single tantalum atom on the (110) face of rhodium
functional: transition-state theory on PBEsol
remark: the same calculation in r2SCAN+rVV10 missed its lab check on barriers; the adatom is metastable, as it's lower once it enters or rearranges the surface
hopping rate per path in the easiest direction at 25 °C: 1.4e+06 s⁻¹
hopping rate per path in the easiest direction at 100 °C: 2.3e+07 s⁻¹
hopping rate per path in the easiest direction at 250 °C: 5.5e+08 s⁻¹
hopping rate per path in the easiest direction at 400 °C: 3.3e+09 s⁻¹